Crystal; Symmetry; Case; Functional; Remark; Result; experimental value
Ti4NbN5; I4/mmm; on the lattice of Ti4CrN5; DFT-PBEsol; -; density of states within about 0.2 eV of the Fermi level 0.381 states/eV per atom; -
Ge₂Si₃C₇; Amm2; at 3 GPa; DFT-HSE06; -; calculated band gap 0.00 eV; -
Al2B2P3As; P3m1; -; DFT (LDA); doubtful; density of states within about 0.2 eV of the Fermi level 0.084 states/eV per atom; -
Sn₂HfSSe₅; P3m1; -; DFT (LDA); -; electron effective mass 0.38 electron masses; -
calcium magnesium rhodium oxide (Ca₂MgRhO₆); R3̄; -; DFT-r2SCAN; -; volume 11.4 Å³ per atom; -
Al₈Ag₂Ni₂W₃Ru; Fmmm; on the lattice of RuW3Ni2Cu2Al8; BEEF-vdW; -; density of states within about 0.4 eV of the Fermi level 0.449 states/eV per atom; -
Y-Pd-Au-Zn compound Y₄PdAu₂Zn; R3̄m; -; MACE-MPA-0 (machine-learned potential); -; volume 23.0 Å³ per atom; -
barium zirconium oxide (BaZrO₃); I4/mcm; +2.25% shear strain between [100] and [001]; DFT-PBEsol; doubtful; hole mass (harmonic mean over directions) 4.152 m_e; -
C₆H₃F₅O₃Se; P1̄; -; HSE06+D3(BJ); without LO-TO splitting; highest zone-center phonon 3462 cm⁻¹; -
Rb-K-Zn-Pb compound Rb₃KZn₂Pb₂; Pm; -1.5% biaxial strain in the (001) plane; GLLB-SC; -; calculated smallest direct gap 1.209 eV; -
tantalum niobium vanadium nitride (TaNbVN₃); P3m1; +1% biaxial strain in the (0001) plane; DFT-PBEsol; -; calculated band gap 0.00 eV; -
ZrTaNb; P3m1; -; DFT-HSE06; -; calculated band gap 0.00 eV; -
C₁₅H₃₀InN₃O₃S₃; P1̄; at 1.5 GPa; r2SCAN+D3(BJ); doubtful; electron effective mass 5.10 electron masses; -
Sc-Co-Sn compound ScCo₂Sn; Fm3̄m; -; HSE12s; -; magnetic moment 0.77 μB per atom; saturation moment per atom = 0.255 μB (at 4.2 or 5 K)
Au-Cu-Ni compound AuCu₄Ni₂; P1̄; -; PET-OMat-S (machine-learned potential); -; volume 12.4 Å³ per atom; -
Mg₂NF; I4₁/amd; -; DFT-r2SCAN; -; formation energy -2.07 eV per atom; -